Formula & Symmetry & System & Functional & Result \\
\hline
wurtzite AlN & P6$_{3}$mc & Zn$_{Al}$, q = 0, S = 1/2, approximately C_3v symmetry & DD-PBE0 on HSE06 geometries & net spin magnetization summed over all Al sites 0.00 electrons; net spin magnetization summed over all N sites 0.95 electrons; net spin magnetization summed over all Zn sites 0.05 electrons \\
alpha-Al2O3 & R-3c & Tc on Al's site, charge +3, spin 1/2, about C1 symmetry & HSE06 hybrid DFT & net spin magnetization summed over all Al sites 0.02 electrons; net spin magnetization summed over all O sites 0.22 electrons; net spin magnetization summed over all Tc sites 0.76 electrons \\